With ωB97X-D3(BJ), we obtain for gaseous Si(CF3)Cl2⁻ (singlet, anion of: dichloro(trifluoromethyl)silicon) a zero-point vibrational energy of 0.454 eV, a smallest harmonic wavenumber of 55 cm-1 and a max. harmonic vib. freq. of 1199 cm-1.
Calculations on gaseous Zn(nPr)⁺ (singlet, cation of: propylzinc) with ωB97X-D3(BJ) yield a zero-point vibrational energy of 2.541 eV.